Simulation summary

formula  symmetry  method  calculated bandgap energy [eV]
NbVCrAl  Ama2  r²SCAN  0.00